HSE06-D3(BJ)//r²SCAN+rVV10 run on amorphous SiO2 with a methylated surface, used as a model of SiOCH, having 2.8 Si-CH3 and 1.4 OH per square nanometer, reaction OH* + BuSH → SBu* + H2O (BuSH = butanethiol), 1.45 nm² cell (remark: not checked against measurements; one patch of a glass that a learned potential made; the slab may have a lower form) finished: reaction energy (from the separated reactants to the adsorbed products) = -0.13 eV, reaction energy (from the separated reactants to the separated products) = 0.13 eV, desorption energy of the gaseous product = 0.26 eV
RPBE run on epitaxial Os strained to the in-plane lattice of V(110) (remark: the same calculation in r2SCAN+rVV10 missed its lab check on wetting) finished: energy per atom to add monolayer 1 from the unstrained bulk metal (negative if it wets) = -0.19 eV, energy per atom to add monolayer 2 from the unstrained bulk metal = 0.77 eV, energy per atom to add monolayer 3 from the unstrained bulk metal = 0.42 eV, change in surface energy from the first monolayer, against the bulk metal = -0.47 J/m², binding energy per atom of the first monolayer against free atoms (positive if bound) = 7.79 eV, energy per atom to bury the first monolayer under the substrate's top layer = 0.06 eV